| formula | space group | method | bulk modulus K [GPa] |
|---|---|---|---|
| GaAl₄As₅ | R3m, #160 | r2SCAN+rVV10 | 77 |
| Heusler Ru₂TaAl | Fm-3m, #225 | r²SCAN | 261 |
| La₃Bi₂Te₃ | P6₃/mcm, #193 | r2SCAN+rVV10 | 48 |
| ScIn₂S₄ | Cmmm, #65 | r2SCAN+rVV10 | 64 |
| Ba₂NbO₄ | P4/mmm, #123 | r²SCAN | 127 |
| Pa2Fe3Co | R-3m | r²SCAN | 129 |
| MoReN | P63mc | GGA-PBEsol | 385 |
| Hf₄BN₃ | Pm-3m, #221 | r²SCAN | 251 |
| Li₄Ag₂Te₃ | P-3m1, #164 | r2SCAN+D4 | 34 |
| Ca₆SiBi₂ | P2₁/c, #14 | r²SCAN | 25 |
| NiAs-type IrSb | - | r²SCAN | 178 |
| Ca₃Au₇Sn₂Ge₂ | Imm2, #44 | r²SCAN | 82 |